the reaction RuO(dmbd)* → Ru(dmbd)* + O* on Ru(10-11), dmbd: 2,3-dimethylbutadiene by rev-vdW-DF2 (remark: this method missed its lab check) => forward barrier E<sub>a</sub>,fwd, referenced to the adsorbed reactant 0.04 eV
Ag diffusion along the Rh(111)/Ti-terminated TiN(111) coincidence interface, 16:13 supercell match, relative rotation 13.9°, with the strain (-0.4% and -0.4%) applied to TiN by r²SCAN (remark: this method missed its lab check; an idealized interface; metastable, as the host can rebuild around the defect) => E(Ag_Rh + V_Rh pair) − E(most stable Ag state there) 1.32 eV
gallium phosphide GaP in F-43m, No. 216, Zn_i at the P-terminated core of the 30° Shockley partial, Burgers vector 1/6⟨112⟩, line along ⟨110⟩, glide plane (111), core structure: glide set, with its core atoms paired along the line, one defect per 15.4 Å of line by r²SCAN (remark: this method missed its lab check in Si) => E<sub>b</sub> to the dislocation (E<sub>b</sub> > 0 attractive), E<sub>F</sub> − E<sub>VBM</sub> = 0.29 eV 1.49 eV, E<sub>b</sub> to the dislocation (E<sub>b</sub> > 0 attractive), E<sub>F</sub> − E<sub>VBM</sub> = 1 eV 2.81 eV
Q³ α-cristobalite SiO<sub>2</sub>(101) surface (4.9 SiOH nm⁻²), band of the Hf-O stretch of OH bonded to Hf (the higher in wavenumber of 2 such; one mode per cell) at the reacting site before the step Hf-O-H* + SiMe3(NMe2) → Hf-O-SiMe3* + HNMe2 (earlier: HfCl4 binds at O-H and loses Cl as HCl, then H2O replaces the grafted group's Cl with OH, releasing HCl (three times)), in-plane cell area of 1.6 nm² by PBEsol (remark: not checked against measurements; less sure, as it couples to atoms that were held; rough, from few k-points) => IR intensity per cell summed over both in-plane directions 210 km/mol
α-Al<sub>2</sub>O<sub>3</sub>, Ge<sub>Al</sub>–N<sub>O</sub> center, charge +1, spin 1/2, about C1 symmetry, nucleus: N with 1 Ge at 1.85 Å and 3 Al at 1.92 to 2.10 Å, part of the defect and with the most spin by HSE06 => ¹⁴N principal hyperfine coupling constant (smallest in magnitude) -15.7 MHz, ¹⁴N HFC principal value A<sub>ii</sub> (second largest in magnitude) -16.4 MHz, principal ¹⁴N hyperfine coupling constant of largest magnitude 100 MHz, core-polarization correction to the ¹⁴N Fermi-contact hyperfine coupling -38.3 MHz
Ti(OH)<sub>3</sub>-NH<sub>2</sub>(aq), starting species, no attack yet on the dash-marked bond by B3LYP-D4/C-PCM => length of the Ti–N bond to the leaving group 2.144 Å
protolytic elimination of CH<sub>3</sub>OH from Hf(CH<sub>3</sub>O)<sub>4</sub> + HCOOH to form Hf(CH<sub>3</sub>O)<sub>3</sub>(HCOO) in the gas phase by ωB97X-D3(BJ) => entropy of reaction at 298 K and 1 bar -1.0 J/(mol K), zero-point vibrational energy contribution to the heat of reaction 0.8 kJ mol⁻¹
single Co atom adsorbed on Ag(100) by r2SCAN+rVV10 => energy change on exchange with a top-layer atom -0.247 eV